Simulation summary

gas-phase reaction InHF2 → InF2 + H by a collision-limit estimate on PBE0-D3(BJ) (remark: not checked against measurements) -> upper limit of log10 k∞ (k∞ in s⁻¹) at 200 °C -13.8, upper limit of log10 k∞ (k∞ in s⁻¹) at 300 °C -8.5, upper limit of log10 k∞ (k∞ in s⁻¹) at 400 °C -4.8
fourth intermediate in the aqueous cleavage of the Si-N bond of Si(NH2)2F-NH2 (a cluster model of silicon nitride) by HF with H3O⁺, 3 further explicit waters, etchant at 1 mol/L, its parts already together, associative path; at this point: adduct by ωB97M-V/SMD//B3LYP-D4 -> Si-N Wiberg bond order (bond to the leaving group) 0.66, net atomic charge of the silicon centre from intrinsic atomic orbitals 1.86 e, leaving N atom charge (IAO) -1.01 e, WBI(Si–O, new bond) 0.44
interstitial hydrogen near the interface between amorphous Al2O3 and the underlying amorphous InGaZn4O7, 1.7 Å into the amorphous InGaZn4O7 from interface 2, bonded to 1 O at charge +1, bonded to 2 Zn at charge -1 by r2SCAN (remark: one site in one model; one charge is only metastable; its depth differs with its charge; the same calculation in HSE06 missed its lab check) -> ε(+1/0) − E_VBM, a-InGaZn4O7 4.16 eV, ε(+1/-1) − E_VBM, a-InGaZn4O7 2.44 eV
the reactant complex of the gas-phase reaction HfCl4 + C6H5OH → Hf(OC6H5)Cl3 + HCl, singlet; second reactant: a molecular model of a phenolic hydroxyl; surface modeled: an oxidised carbon mask, or a resist by ωB97M-V//ωB97X-D3(BJ) (remark: not checked against measurements) -> enthalpy change from the free reactants at 298 K -63.7 kJ mol⁻¹
La3TiSb5 (P63/mcm), r2SCAN structure by r2SCAN + spin-orbit coupling (remark: without dispersion, so weakly bound layers or chains may lie too far apart) -> Sharvin conductance per unit area through the (0001) plane 0.270 ×10¹⁵ S/m², Sharvin conductance per unit area through the (10-10) plane 0.110 ×10¹⁵ S/m², Sharvin conductance per unit area through the (11-20) plane 0.113 ×10¹⁵ S/m², Sharvin conductance per unit area through the (10-11) plane 0.240 ×10¹⁵ S/m²
amorphous InGaZnO4 of low density (5.24 g/cm³), Zn atom (bonded to 4 O; to 5 O without the defect; 2.24 Å from the defect) at an O vacancy holding one H (charge +1; as H on metal; the missing O was bonded to 2 In and 1 Zn; nearest metals In at 2.0 Å, In at 2.1 Å, Zn at 2.2 Å, Zn at 3.1 Å and Ga at 3.2 Å) by HSE06 on r2SCAN geometries (remark: such values missed their lab check; a learned potential made the glass) -> ⁶⁷Zn NQCC (C_Q) 25.4 MHz
alpha-aluminum oxide (R-3c, No. 167), Va_Al center, net spin 2 μB at charge +1 and 3 μB at charge 0, in a metastable form at charge +1 by HSE06 (remark: may be a broken-symmetry spin state; the spin is unsure; such values missed their lab check) -> emission linewidth at 0 K for electron capture by the +1 charge state 0.54 eV
initially clean Al(100) after adsorption of 6.3 F atoms per nm², 1.27 nm² cell by r2SCAN+rVV10 (remark: a rebuilt layer, which a real surface needn't reach) -> initial mean Bader charge of surface Al later bonded to 1 added F 0.00 e, mean interatomic distance, prior to modification, along the Al–Al back bonds that stay intact, for surface Al binding 1 added F 2.842 Å, average length of the unbroken Al–Al back bonds after surface modification, for surface Al atoms with 1 added F attached 2.845 Å